compound; symmetry; system; method; n-type Fermi surface complexity factor Nv*K* (10²¹ cm⁻³, 600 K); thermoelectric power factor (PF) anisotropy ratio, best/worst axis, with electron doping optimized for the best axis (T = 600 K); Nv*K* (p = 10²¹ cm⁻³, T = 600 K); thermoelectric power factor (PF) anisotropy ratio, best/worst axis, with hole doping optimised for the best axis (T = 600 K)
RaSr₂PbTe₄; Cmmm; temperature: 600, doping: 21; r²SCAN; 2.3; 6.2; 2.7; 1.2